{"compound": "Cu2NiO2", "space_group": "C2/c", "system": "uudd state", "method": "r2SCANh", "remark": "doubtful: the k-mesh, or the interpolation on it, may be too coarse", "energy relative to the parallel start [meV per Ni atom]": 8.094}
{"compound": "ZnNiO2", "space_group": "R3m", "system": "spins up-up-down-down", "method": "DFT (PBEsol)", "remark": "doubtful", "energy relative to the parallel start [meV per Ni atom]": 94.01}